DFT results

With PET-MAD-S 1.6+D3(BJ) (machine-learned potential), we obtain for the (11-20) surface of InScNP in R3m, No. 160 (5.6 Å thick layer) a surface energy of 1.06 J/m2.